Computed values

1. HfTi2In (P4/mmm), Pb substituting for In, 1 in 8: r²SCAN mean density of states in a window of roughly ±0.4 eV centred on E_F 1.133 states/eV per atom